## a Σ13(320) grain boundary in Mo with S for its tight atom
LDA (SIESTA, on a learned potential's structure, basis: double-ζ polarised) results
specific resistance γ$_R$: 0.7923 fΩ m²

## Ru (10-13) grain boundary with S at interstitial site 1
LDA (SIESTA, unrelaxed, minimal basis) results
specific resistance γ$_R$: 0.3277 fΩ m²